Calculated properties

| formula | system | method | remark | mean ICOHP per F-H bond, added F with 1 H neighbors [eV] | mean fluorine–hydrogen bond order (ICOBI) for added fluorine bound to 1 H |
|---|---|---|---|---|---|
| fluorinated α-Al2O3(0001) (15.3 bridging F/nm²) after adsorption of 4.4 HF/nm² | lateral cell area of 1.37 nm² | r2SCAN+rVV10 | a rebuilt layer, which a real surface needn't reach; from a provisional projection | -8.73 | 0.59 |